Calculations on Ta-doped β-Ga2O3 (C2/m, 2.5% of Ga sites substituted, 9.5×10²⁰ cm⁻³) (r2SCAN cell dimensions of the dopant-free crystal, periodic neutral dopants on 6-coordinate sites with O ligands, spin-orbit effects excluded) with LAK on r²SCAN geometries (remark: not checked against measurements) yield a mean energy of the minority-spin Ta d level in the conduction band (above the valence band edge) of 5.47 eV, a bottom of the minority-spin Ta d level in the conduction band (above the valence band edge) of 5.22 eV, a top of the minority-spin Ta d level in the conduction band (above the valence band edge) of 5.79 eV, a filling of the minority-spin CB level with Ta d character of 0.0 % and a share on Ta of the minority-spin Ta d level in the conduction band of 64 %.